{"formula": "rhombohedral dibismuth tritelluride", "case": "point defect Co_i, in the growth that favours it most, with chemical potentials relative to the elements of 0 eV for Co", "xc": "r²SCAN+rVV10 with HSE06 band edges", "remark": "a lower state may be missing; not checked against measurements", "defect formation energy at the valence band maximum (q = +3) [eV]": 1.00, "defect formation energy at the valence band maximum (q = +2) [eV]": 0.25, "defect formation energy at the valence band maximum (q = +1) [eV]": 0.55, "defect formation energy at the valence band maximum (q = -1) [eV]": 2.55, "formation energy with the Fermi level at midgap [eV]": 0.97}
{"formula": "diamond cubic Si", "sg": "Fd-3m", "case": "Bi on Si's site next to Bi on Si's site, charge 0", "xc": "r2SCAN meta-GGA", "remark": "such values missed their lab check; one k-point can split like atoms by about 0.3 eV; the frozen core may make Si's shifts 10 to 20% too large", "initial-state Si 2p core-level shift (CLS) in binding energy vs. pristine bulk, mean over 3 atoms 2.9 Å from the defect centre [eV]": 0.13, "Si 2p EB(defective) − EB(pristine) in the initial-state picture for an atom 3.7 Å from the defect centre [eV]": 0.08, "initial-state Si 2p core-level shift (CLS) in binding energy vs. pristine bulk, mean over 2 atoms 3.8 Å from the defect centre [eV]": 0.05, "Si 2p EB(defective) − EB(pristine) in the initial-state picture for an atom 3.9 Å from the defect centre [eV]": 0.09, "initial-state Si 2p core-level shift (CLS) in binding energy vs. pristine bulk, mean over 3 atoms 4.2 Å from the defect centre [eV]": 0.06, "initial-state Si 2p core-level shift (CLS) in binding energy vs. pristine bulk, mean over 2 atoms 4.4 Å from the defect centre [eV]": 0.04}
{"formula": "short-circuited Ru(0001)/ZrO2(111)/Ru(0001) capacitor with a polar Pca2_1 film", "case": "6 cation planes thick, hcp Ru strained to fit the film, abrupt single-domain model, polarization counted from cubic fluorite, with 1/2 H added for each outermost cation at its top interface, at the bottom electrode", "xc": "r²SCAN+rVV10", "remark": "this method missed its lab check; includes any change in the interface's bonding", "ΔφBn on switching P from pointing toward the electrode to pointing away from it [eV]": -0.23, "effective screening length λ_eff [Å]": -0.029}
{"formula": "single Ge impurity in organosilicate low-k glass (SiCOH) with one methyl group for each three Si", "case": "charge +2, Fermi level at mid-gap, mean over cells' lowest sites", "xc": "PBEsol on r²SCAN geometries", "remark": "not checked against measurements; the glass is a bond-switching model", "solution energy with respect to elemental bulk Ge [eV]": 4.10, "insertion energy relative to an isolated Ge atom [eV]": -0.05}